DFT results

When a C-for-O substitution neighboring a S-for-O substitution in m-hafnium oxide (minimum-energy configuration at every charge state) is calculated with HSE06 (remark: not checked against measurements), the lowest principal elastic dipole moment at charge 0 (positive sign: defect expands the lattice) is 2.3 eV, the median of the three elastic dipole tensor eigenvalues for the defect with charge 0 (positive when the crystal tends to expand) is 6.7 eV and the maximum eigenvalue of the elastic dipole tensor Pij for q = 0 (positive = expansive) is 25.0 eV.